Computed values

InCu5F8 [C2/m, #12] was studied in DFT-PBEsol (remark: doubtful: it relaxed to a cell whose proportions differ from the given one's by over 8%), where its conduction-band effective mass equals 1.92 m₀.
Within HLE16, AlGa4AsP4 [Imm2, #44] is found to have a conduction-band effective mass of 0.16 m₀.
Cs2CdSnTeSe3 [Cm] (on the lattice of Cs2ZnSnTeSe3) was studied in optB88-vdW (remark: doubtful), where its conduction-band effective mass equals 0.54 m₀.
Within DFT-HSE06, SnCu2S2Se [Cmc2_1, #36] is found to have a conduction-band effective mass of 0.10 m₀.
Experimentally, unstrained CdSe (P63mc) has an electron mass of 0.13 m_e (at Γ). wurtzite CdSe [P63mc] (+6.75% shear strain between [0001] and [11-20]) was studied in EV93, where its conduction-band effective mass equals 0.12 m₀.
Within HSEsol, monoclinic cadmium metasilicate (-1% [010] uniaxial strain) is found to have a conduction-band effective mass of 0.38 m₀.
Within DFT-HSE06, Sc2Se2Te [Immm, #71] (under biaxial strain of -0.5% in the (001) plane) is found to have a conduction-band effective mass of 0.52 m₀.
Within rMGGAC, C24H10F24N10Ir2 [P-1, #2] (remark: doubtful) is found to have a conduction-band effective mass of 4.98 m₀.